We ran GAM on Mn$_{3}$Nb$_{2}$Ti (P4/mmm) and found that its electronic DOS in a window of about ±0.4 eV centered on the Fermi energy is 0.656 states/eV per atom and its spin polarization ratio near the Fermi energy is -32.93 %.
We ran DFT (r2SCAN) on a Co atom occupying a Pt lattice site (Co$_\text{Pt}$) (site 1 of 4) in AgPt$_{2}$ (P3) (on 1 of 24 sublattice sites) and found that its electronic DOS in a window of about ±0.4 eV centered on the Fermi energy is 0.741 states/eV per atom, its spin polarization ratio near the Fermi energy is -2.57 %, its total spin magnetic moment of the cell is 3.194 μB and its largest local magnetic moment (spin contribution) is 2.335 μB.
We ran r2SCAN+rVV10 on a Fe atom occupying an Ir lattice site (Fe$_\text{Ir}$) (site 2 of 2) in Ir$_{3}$MoZr$_{4}$ (I4/mmm) (on 1 of 12 sublattice sites) and found that its electronic DOS in a window of about ±0.4 eV centered on the Fermi energy is 0.425 states/eV per atom, its spin polarization ratio near the Fermi energy is 7.44 %, its total spin magnetic moment of the cell is 0.928 μB and its largest local magnetic moment (spin contribution) is 1.850 μB.
We ran DFT (LDA) on YFe4Si2 (P42/mnm) and found that its electronic DOS in a window of about ±0.4 eV centered on the Fermi energy is 0.895 states/eV per atom, its spin polarization ratio near the Fermi energy is -14.56 % and its largest local magnetic moment (spin contribution) is 1.049 μB.
We ran hybrid DFT (HSE06) on a neutral vacant Ni site (Va$_\text{Ni}$) (site 1 of 2) in Ni$_{2}$InBiO$_{6}$ (R3) (40 atoms/cell) and found that its electronic DOS in a window of about ±0.4 eV centered on the Fermi energy is 0.217 states/eV per atom.
When a Tl atom occupying a Ga lattice site (Tl$_\text{Ga}$) in SnGaAuZr (Pmmm) (on 1 of 8 sublattice sites) is calculated with DFT (LDA), the electronic DOS in a window of about ±0.4 eV centered on the Fermi energy is 0.448 states/eV per atom.
We ran rev-vdW-DF2 on Au substituting for Pt (site 1 of 3) in Pt5Al (Cmmm) (1 in 30) and found that its electronic DOS in a window of about ±0.4 eV centered on the Fermi energy is 0.713 states/eV per atom.
When neutral antisite Al on the In sublattice (Al$_\text{In}$) in AlIn$_{2}$La$_{6}$ (P31m) (27 atoms/cell) is calculated with DFT-PBEsol, the electronic DOS in a window of about ±0.4 eV centered on the Fermi energy is 1.292 states/eV per atom.
We ran HSE12s on a C atom occupying a N lattice site (C$_\text{N}$) in Ti$_{4}$SiN$_{2}$ (Cmcm) (on 1 of 12 sublattice sites) and found that its electronic DOS in a window of about ±0.4 eV centered on the Fermi energy is 0.372 states/eV per atom.
We ran hybrid DFT (HSE06) on CuPd$_{2}$Sc (P4/mmm) and found that its electronic DOS in a window of about ±0.4 eV centered on the Fermi energy is 0.280 states/eV per atom.
When a neutral vacant O site (Va$_\text{O}$) (3-fold site) in PdScLa$_{2}$O$_{6}$ (C2/m) (30 atoms/cell) is calculated with DFT-PBEsol (remark: doubtful: the average over energy may be far from the value at the Fermi level itself, and can even change the other way), the electronic DOS in a window of about ±0.4 eV centered on the Fermi energy is 0.179 states/eV per atom.
When Cu3Au-type InPt$_{3}$ is calculated with hybrid DFT (HSE06), the electronic DOS in a window of about ±0.4 eV centered on the Fermi energy is 0.544 states/eV per atom.
We ran DFT-PBEsol on a B atom occupying a N lattice site (B$_\text{N}$) (site 2 of 4) in ordered Ta$_{0.25}$Nb$_{1.75}$N (P3m1) (on 1 of 16 sublattice sites) and found that its electronic DOS in a window of about ±0.4 eV centered on the Fermi energy is 0.407 states/eV per atom.
We ran BEEF-vdW on a freestanding sheet of ordered Hf$_{0.5}$Ti$_{0.5}$VSe$_{4}$ and found that its electronic DOS in a window of about ±0.4 eV centered on the Fermi energy is 0.483 states/eV per atom, its spin polarization ratio near the Fermi energy is 52.00 % and its largest local magnetic moment (spin contribution) is 1.135 μB.
We ran HSE06+D3(BJ) on a Sb atom occupying a Ta lattice site (Sb$_\text{Ta}$) in 1T-TaS$_{2}$ (on 1 of 9 sublattice sites) and found that its electronic DOS in a window of about ±0.4 eV centered on the Fermi energy is 0.271 states/eV per atom.
We ran OFR2 on neutral antisite Mg on the Rh sublattice (Mg$_\text{Rh}$) in RhMg$_{4}$Ca (Pmma) (24 atoms/cell) and found that its electronic DOS in a window of about ±0.4 eV centered on the Fermi energy is 0.552 states/eV per atom.
When an Ag atom occupying a Rh lattice site (Ag$_\text{Rh}$) in In$_{3}$PdRh$_{2}$Mg$_{3}$ (P-62m) (on 1 of 6 sublattice sites) is calculated with AM05, the electronic DOS in a window of about ±0.4 eV centered on the Fermi energy is 0.439 states/eV per atom.
We ran DFT (r2SCAN) on Hf12In3Ga (P4/mmm) and found that its electronic DOS in a window of about ±0.4 eV centered on the Fermi energy is 0.784 states/eV per atom.
When neutral antisite Ta on the Cu sublattice (Ta$_\text{Cu}$) in CuIr$_{2}$Ta (I4/mmm) (32 atoms/cell) is calculated with DFT (r2SCAN), the electronic DOS in a window of about ±0.4 eV centered on the Fermi energy is 0.428 states/eV per atom.
When a Cu atom occupying a Mn lattice site (Cu$_\text{Mn}$) in Cu2Sb-type AlMnGe (on 1 of 8 sublattice sites) is calculated with optB86b-vdW, the electronic DOS in a window of about ±0.4 eV centered on the Fermi energy is 0.477 states/eV per atom, the spin polarization ratio near the Fermi energy is -13.26 %, the total spin magnetic moment of the cell is 13.64 μB and the largest local magnetic moment (spin contribution) is 2.085 μB.
We ran hybrid DFT (HSE06) on Co substituting for Pd (next to 2 Au and 10 Pd) in Pd7Au (Fm-3m) (1 in 28) and found that its electronic DOS in a window of about ±0.4 eV centered on the Fermi energy is 0.564 states/eV per atom, its spin polarization ratio near the Fermi energy is -67.72 %, its total spin magnetic moment of the cell is 13.27 μB and its largest local magnetic moment (spin contribution) is 2.588 μB.
We ran r2SCAN+D3(BJ) on neutral antisite Sn on the Zn sublattice (Sn$_\text{Zn}$) (next to 2 Sn and 2 Zn) in Sn$_{3}$Zn$_{5}$Sr$_{2}$ (P4mm) (30 atoms/cell) and found that its electronic DOS in a window of about ±0.4 eV centered on the Fermi energy is 0.230 states/eV per atom.
We ran hybrid DFT (HSE06) on a Hf atom occupying a Ta lattice site (Hf$_\text{Ta}$) in Co$_{4}$RhTa (F-43m) (on 1 of 4 sublattice sites) (remark: doubtful: the cells may be in different spin or electronic states, so their differences needn't come from the stated change) and found that its electronic DOS in a window of about ±0.4 eV centered on the Fermi energy is 0.473 states/eV per atom, its spin polarization ratio near the Fermi energy is -22.28 %, its total spin magnetic moment of the cell is 30.56 μB and its largest local magnetic moment (spin contribution) is 2.114 μB.
When a neutral vacant vanadium site (Va$_\text{V}$) (site 1 of 2) in Ga$_{6}$V$_{6}$Hf (Immm) (26 atoms/cell) is calculated with DFT-PBEsol, the electronic DOS in a window of about ±0.4 eV centered on the Fermi energy is 0.871 states/eV per atom.